Simulation summary

* P₄TiW₃ [Pm]: DFT-r2SCAN shear modulus 117 GPa, Young's modulus 291 GPa, Poisson ratio 0.24, density 10.2 g/cm³, hydrostatic bulk modulus 180 GPa, universal anisotropy index 0.80
* C₉H₁₀BF₃N₃P [P2₁]: r2SCAN+rVV10 shear modulus 4.9 GPa, Young's modulus 13.1 GPa, Poisson ratio 0.33, density 1.58 g/cm³, hydrostatic bulk modulus 11.6 GPa, universal anisotropy index 1.1
* O₈TaTi₂Y [C2/m]: DFT-r2SCAN shear modulus 83.2 GPa, Young's modulus 210 GPa, Poisson ratio 0.26, density 5.73 g/cm³, hydrostatic bulk modulus 133 GPa, universal anisotropy index 2.1
* Ag₇Zn₂ [P6̄2m]: DFT-r2SCAN shear modulus 28.6 GPa, Young's modulus 78.5 GPa, Poisson ratio 0.37, density 9.83 g/cm³, hydrostatic bulk modulus 103 GPa, universal anisotropy index 0.54
* Nb₂Si₂V [P4/mbm]: DFT-r2SCAN shear modulus 131 GPa, Young's modulus 321 GPa, Poisson ratio 0.22, density 6.47 g/cm³, hydrostatic bulk modulus 194 GPa, universal anisotropy index 0.20
* Hf₄O₂₄P₆Sr [R3̄]: DFT-r2SCAN shear modulus 48.7 GPa, Young's modulus 116 GPa, Poisson ratio 0.20, density 4.48 g/cm³, hydrostatic bulk modulus 59.3 GPa, universal anisotropy index 1.2
* I₃Mn₂O₅Sb₃ [P1̄]: r2SCAN+U+rVV10 shear modulus 10.7 GPa, Young's modulus 27.4 GPa, Poisson ratio 0.28, density 5.19 g/cm³, hydrostatic bulk modulus 18.6 GPa, universal anisotropy index 2.2
* Mg₂P₄SiSn [I4̄]: DFT-r2SCAN shear modulus 33.4 GPa, Young's modulus 86.6 GPa, Poisson ratio 0.29, density 2.90 g/cm³, hydrostatic bulk modulus 70.1 GPa, universal anisotropy index 0.85
* Cr₄CuMnSe₈ [F4̄3m]: DFT-r2SCAN shear modulus 27.2 GPa, Young's modulus 72.9 GPa, Poisson ratio 0.34, density 5.48 g/cm³, hydrostatic bulk modulus 76.4 GPa, universal anisotropy index 0.04
* InMg₂Rh₃ [Cmmm]: DFT-r2SCAN shear modulus 75.4 GPa, Young's modulus 193 GPa, Poisson ratio 0.28, density 8.52 g/cm³, hydrostatic bulk modulus 144 GPa, universal anisotropy index 0.24
* YRuGe2 [P21/m]: DFT-r2SCAN shear modulus 39.0 GPa, Young's modulus 105 GPa, Poisson ratio 0.35, density 7.22 g/cm³, hydrostatic bulk modulus 117 GPa, universal anisotropy index 2.1
* CuGa₂S₄ [P4̄2m]: DFT-r2SCAN shear modulus 25.4 GPa, Young's modulus 66.2 GPa, Poisson ratio 0.30, density 3.88 g/cm³, hydrostatic bulk modulus 55.5 GPa, universal anisotropy index 1.9
* Sm3AlC [Pm-3m]: DFT-r2SCAN shear modulus 55.5 GPa, Young's modulus 133 GPa, Poisson ratio 0.20, density 6.46 g/cm³, hydrostatic bulk modulus 73.3 GPa, universal anisotropy index 0.01
* C₄H₆CoO₆ [P2₁/c]: r2SCAN+U+rVV10 shear modulus 15.6 GPa, Young's modulus 33.9 GPa, Poisson ratio 0.09, density 2.35 g/cm³, hydrostatic bulk modulus 10.0 GPa, universal anisotropy index 4.5
* Ti3Co2 [P4/mmm]: DFT-r2SCAN shear modulus 78.3 GPa, Young's modulus 199 GPa, Poisson ratio 0.27, density 6.17 g/cm³, hydrostatic bulk modulus 145 GPa, universal anisotropy index 0.11
* MgScZn₃ [Cmcm]: DFT-r2SCAN shear modulus 44.5 GPa, Young's modulus 111 GPa, Poisson ratio 0.25, density 5.08 g/cm³, hydrostatic bulk modulus 70.8 GPa, universal anisotropy index 0.53